Simulation summary

PBEsol on r2SCAN+rVV10 geometries run on perovskite CaTiO3 with 1 K for Ca and 1 Nb for Ti in 8 formula units, one quasi-random cell, stress-free, space group P1, pseudocubic axes a ≤ b ≤ c (remark: not checked against measurements) finished: average calcium Born charge along a = 2.44 e, bb component of the Born effective charge tensor averaged over Ca sites = 2.43 e, mean Born effective charge Z*_cc of Ca = 2.51 e, average potassium Born charge along a = 1.15 e, bb component of the Born effective charge tensor averaged over K sites = 1.21 e, mean Born effective charge Z*_cc of K = 1.10 e